Simulation summary

| Crystal | Symmetry | Theory | Lowest optical-branch frequency at the BZ center (negative for an imaginary mode) [cm-1] |
|---|---|---|---|
| LuZnPO | No. 166 | PBEsol | 80.33 |
| Zr4FeNiAs2 | Pm | MACE-MPA-0 (machine-learned potential) | 85.29 |